Q: What does r²SCAN+rVV10 give for the etch step (*Si)3Si• + IF5(g) → (*Si)3SiF + IF4(g) (the dangling bond taking F from IF5) on (111)-oriented silicon in which every top surface atom carries one H atom (computational cell spanning 1.15 nm² in the surface plane)?
A: The Si–F distance of the newly created bond at the product geometry is 1.62 Å.